SrCu3S3 (strontium copper sulfide) [R-3, #148] by r²SCAN => unscreened plasma energy of free electrons 2.27 eV, least unscreened plasma energy over polarisations 1.27 eV, lowest plasmon 1.47 eV, width of clear window above plasmon 0.46 eV, sunlight absorbed by an opaque piece 69 %, daylight through a 10 nm film 87 %
NaLi3BaB6O12 [R-3, #148] by r²SCAN => field gradient Vzz (Na) 1.26 ×10²¹ V/m², field gradient's asymmetry (Na) 0.00, quadrupole coupling size (Na) 3.17 MHz, highest NQR line (Na) 1.58 MHz, field gradient Vzz (Li) 0.23 ×10²¹ V/m², field gradient's asymmetry (Li) 0.38
Li2AgPbF8 [Cmmm] by r2SCAN shifted to the HSE06 gap => onset of direct absorption at 1 per μm 3.08 eV, calculated onset above band gap 0.02 eV, onset of direct absorption at 10 per μm 3.08 eV, direct absorption at 589 nm 0.00 per μm, efficiency of an ideal solar cell 0.5 μm thick by direct absorption 1.4 %
intermetallic Pd5InAl2 [I4/mmm, #139] by r²SCAN => interband ε2 (0.5 eV) 51, interband ε2 (0.75 eV) 27, interband ε2 (1 eV) 27, interband ε2 (1.25 eV) 21, interband ε2 (1.5 eV) 17, interband ε2 (2 eV) 13